{"formula": "amorphous InGaZnO4 of low density (4.75 g/cm³)", "case": "O atom (bonded to 2 In and 1 Zn; 3.81 Å from the defect) at an O vacancy (charge 0; the missing O was bonded to 2 In, 1 Ga and 1 Zn; nearest metals Ga at 2.0 Å, Zn at 2.5 Å, In at 2.6 Å, In at 2.9 Å and Zn at 3.3 Å)", "xc": "DFT-r2SCAN", "remark": "such values missed their lab check; a learned potential made the glass", "quadrupole coupling C_Q of ¹⁷O [MHz]": 4.89, "field-gradient asymmetry η": 0.83}